DFT results

crystal & system & method & remark & ¹⁷O quadrupole coupling C_Q (eQV_zz/h) [MHz] \\
\hline
low-density non-crystalline InGaZnO$_{4}$ (mass density 5.53 g/cm³) & O atom (bonded to 1 In and 1 Ga at 1.80 to 2.01 Å), sample 4, generated by quenching, no defect introduced & LAK on r2SCAN geometries & such values missed their lab check; a learned potential made the glass & 5.21 \\